NaTaN2 (space group R-3m, no. 166) / DFT-r2SCAN / single-crystal elastic constant C11: 448 GPa / single-crystal elastic constant C12: 87.9 GPa / single-crystal elastic constant C13: 37.8 GPa / single-crystal elastic constant C33: 210 GPa / single-crystal elastic constant C44: 57.7 GPa / single-crystal elastic constant C14: 1.9 GPa